Simulation summary

formula	space group	method	volume [Å³ per atom]
NiCuSn₂	P3̄m1	PBE	18.4
MoCoRhCu	I4̄m2	PET-OMat-S (machine-learned potential)	12.9